Calculated properties

We ran r²SCAN on Ge substituting for In (site 2 of 3) in Ag3CuIn4Te8 (P-4) (1 in 8) and found that its ΔE_sub is 1.62 eV.

When monoclinic MoInO4 (P21/c) is calculated with PBEsol, the E_form is -1.79 eV per atom.

We ran HSEsol on a (11-20) slab of hexagonal V4InAlC2 (P-6m2) (5.9 Å thick) (remark: doubtful: it includes the strain energy of another functional's geometry) and found that its surface energy per unit area is 2.79 J/m2.

We ran PBEsol on rhombohedral Ba3SiGe2O9 (R-3m) and found that its aggregate shear-wave velocity VS is 3.433 km/s and its θD from elastic constants is 487.9 K.

When the neutral magnesium vacancy (V_Mg) (next to 12 Co and 4 Mg) in trigonal Mg3HfCo8 (P3m1) (36-atom cell, chemical potentials of the pure elements) is calculated with r²SCAN, the formation energy is 2.21 eV.

When TiTaSi (I4/mmm) is calculated with PBEsol+DMFT, the computed band gap Eg is 0.00 eV.

When aluminum-site gallium (Ga_Al) in tetragonal MnFe2Al (I4/mmm) (substitution level 1/8) is calculated with optPBE-vdW (remark: doubtful: it includes the strain energy of another functional's geometry), the ΔE_sub is 0.56 eV.

We ran PBEsol on a (10-10) slab of rhombohedral BaBiO3 (5.3 Å thick) and found that its surface energy per unit area is 0.82 J/m2.

We ran r²SCAN on a (110) slab of tetragonal Y4RuCu3 (P4/mmm) (4.8 Å thick) and found that its surface energy per unit area is 1.16 J/m2.

We ran HSE06 on germanium-site antimony (Sb_Ge) in trigonal Mn2Co3Ge (P-3m1) (substitution level 1/6) (remark: doubtful: it includes the strain energy of another functional's geometry) and found that its ΔE_sub is -0.17 eV.

When tetragonal SrRh2Zn2 (I4/mmm) is calculated with PBEsol, the DOS within ~0.2 eV of EF is 0.419 states/eV per atom, the isotropic shear modulus μ (Hill approximation) is 31.88 GPa, the E_Hill is 86.49 GPa, the elastic constant C11 is 153.7 GPa, the elastic constant C12 is 45.37 GPa and the elastic constant C13 is 94.00 GPa.

When the (10-10) surface of TaMnGe (P-62m) (22.2 Å film) is calculated with PBEsol+DMFT, the largest screened d-shell local moment in the paramagnetic phase is 2.745 μB and the largest unscreened (instantaneous) d-shell local moment is 3.111 μB.